DFT results

Calculations on FeMnBr$_4$ in C2/m with r2SCAN+U+rVV10 yield an in-plane hole effective mass of 1.4 mₑ, a hole DOS mass m$_{dh}$ of 2.2 mₑ, a N$_v$ at 300 K of 8e+19 per cm³, a valence-band separation E$_{v1}$ − E$_{v2}$ within the VBM spin channel of 0.01 eV and an energy distance to the opposite-spin VBM of 0.31 eV.
Calculations on MnTi$_6$As$_2$ in P$\bar{6}$2m with r2SCAN yield a width of the energy range where the principal components of Re ε differ in sign of 0.00 eV and a mean ε2 over 800–2500 nm (interband only, no Drude term) of 44.
With r2SCAN, we obtain for U4C2N in R-3m a volume-normalised absorption cross-section of a small spherical particle in water over 400–700 nm of 12 μm²/μm³ and a volume-normalised absorption cross-section of a small spherical particle in water over 700–1350 nm of 6.7 μm²/μm³.
With r2SCAN+U, we obtain for NiCuP$_2$O$_7$ in C2 a main component V$_{zz}$ of the EFG tensor at Cu of -21.7 ×10²¹ V/m², an asymmetry parameter of the electric field gradient at Cu of 0.04, a magnitude of C$_Q$(Cu) of 115 MHz, a highest-frequency Cu NQR line of 57.6 MHz, a main component V$_{zz}$ of the EFG tensor at Ni of 7.66 ×10²¹ V/m² and an asymmetry parameter of the electric field gradient at Ni of 0.10.
With r2SCAN, we obtain for PdAuAl in P-62m a free-carrier plasma energy without interband screening of 5.37 eV, a minimum unscreened plasma energy over polarizations of 5.17 eV, a Q$_{LSP}$ (−ε′/ε″) at 633 nm of 0.24, a solar absorptance α$_s$ (opaque) of 38 %, a daylight transmission at 10 nm thickness of 19 % and a width of the energy range where the principal components of Re ε differ in sign of 0.00 eV.
With r2SCAN, we obtain for MgNi3In2 in P6/mmm an average volume per atom of 16.7 Å³ per atom.
With r2SCAN, we obtain for Al$_7$Sc in Fm$\bar{3}$m (remark: metallic, and in good metals electrons carry most of the heat) a Pugh's ductility index (B/G) of 2.09, a longitudinal speed of sound of 7.10 km/s, a transverse sound velocity of 3.84 km/s, an average sound velocity of 4.28 km/s, a Debye temperature θ$_D$ of 499 K and a κ$_L$,min of 1.3 W m⁻¹ K⁻¹.
With r2SCAN+rVV10, we obtain for VAuCs$_2$S$_4$ in Fddd an average electron effective mass of 3.90 mₑ.